Simulation summary

| formula | space group | case | method | remark | result |
|---|---|---|---|---|---|
| Na2AgSbBr6 | R3 | I substituting for Br (site 1 of 2), 1 in 24 | DFT (r2SCAN) | - | calculated width of the largest electronic gap close to E_F 2.110 eV; calculated E_LUMO − E_HOMO 2.110 eV |
| PbCd3SSe3 | Pmm2 | Sn substituting for Pb, 1 in 4 | CAM-B3LYP | - | calculated width of the largest electronic gap close to E_F 3.639 eV; calculated E_LUMO − E_HOMO 3.639 eV |
| triclinic WSTe | P1 | substitutional Sb on the Te site (site 1 of 4), 1 out of 8 | mBEEF | - | calculated width of the largest electronic gap close to E_F 0.632 eV; calculated E_LUMO − E_HOMO 0.000 eV |
| hexagonal ordered In1.5Al0.5O3 | P-6m2 | neutral vacancy on the O sublattice (next to 3 Al), 30-atom supercell | BEEF-vdW | - | calculated width of the largest electronic gap close to E_F 1.170 eV; calculated E_LUMO − E_HOMO 0.000 eV |
| trigonal RaAs2O6 | P-31m | neutral vacancy on the O sublattice, 27-atom supercell | DFT (r2SCAN) | - | calculated width of the largest electronic gap close to E_F 1.834 eV; calculated E_LUMO − E_HOMO 1.834 eV |
| orthorhombic Hf2SnGeO8 | Pmmm | substitutional Cl on the O site (next to 1 Hf and 2 Sn), 1 out of 24 | DFT (PBEsol) | - | calculated width of the largest electronic gap close to E_F 1.520 eV; calculated E_LUMO − E_HOMO 0.000 eV |
| orthorhombic Sc4In2AlN7 | Imm2 | neutral vacancy on the N sublattice (site 4 of 7), 28-atom supercell | DFT (r2SCAN) | - | calculated width of the largest electronic gap close to E_F 1.315 eV; calculated E_LUMO − E_HOMO 0.000 eV |
| triclinic Ga2AlPSb2 | P1 | neutral vacancy on the Ga sublattice (site 3 of 4), 36-atom supercell | hybrid DFT (HSE06) | - | calculated width of the largest electronic gap close to E_F 0.387 eV; calculated E_LUMO − E_HOMO 0.000 eV |
| orthorhombic InGaPSb | I2_12_12_1 | neutral Sb on the P site, 32-atom supercell | hybrid DFT (HSE06) | - | calculated width of the largest electronic gap close to E_F 0.885 eV; calculated E_LUMO − E_HOMO 0.885 eV |
| rhombohedral BiFeO3 | R-3 | - | DFT (r2SCAN) | - | calculated width of the largest electronic gap close to E_F 1.355 eV; calculated E_LUMO − E_HOMO 1.355 eV |
| K3NaCu2As2 | Pm | - | SCAN0 | - | calculated width of the largest electronic gap close to E_F 2.544 eV; calculated E_LUMO − E_HOMO 2.544 eV |
| K2YBiS4 | P2/m | - | vdW-DF3-opt2 | - | calculated width of the largest electronic gap close to E_F 2.152 eV; calculated E_LUMO − E_HOMO 2.152 eV |
| orthorhombic ordered Zr0.75Hf0.25O2 | Pmm2 | neutral Hf self-interstitial, 24-atom supercell | PBE0@PBE | - | calculated width of the largest electronic gap close to E_F 2.712 eV; calculated E_LUMO − E_HOMO 1.482 eV |
| tetragonal Cs2ZrBr5I | I4mm | - | DFT (r2SCAN) | - | calculated width of the largest electronic gap close to E_F 2.644 eV; calculated E_LUMO − E_HOMO 2.644 eV |
| HfS2 | - | Nb substituting for Hf in a sheet, 1 in 16 | DFT (r2SCAN) | - | calculated width of the largest electronic gap close to E_F 1.063 eV; calculated E_LUMO − E_HOMO 0.000 eV |
| PbBAsO5 | P31 | neutral B interstitial, 24-atom cell | hybrid DFT (HSE06) | doubtful: a hybrid seldom loses a moment, so this one has probably kept a false state from its start | calculated width of the largest electronic gap close to E_F 2.339 eV; calculated E_LUMO − E_HOMO 0.000 eV; total spin moment per cell 0.000 μ_B; largest atomic spin magnetic moment 0.000 μ_B |